Crystal  Symmetry  System  Functional  Calculated electronic band gap [eV]
MgCd₃S₂Se₂  R3m  on the lattice of MgPb3S2Se2  HSEsol  1.29
BSi₂As  I4̄2d  +0.5% biaxial strain in the (100) plane  SOGGA  0.00
In2AlN2P  P3m1  -  HISS  0.00
Pt₂CuB  Imma  -  r2SCAN+SOC  0.00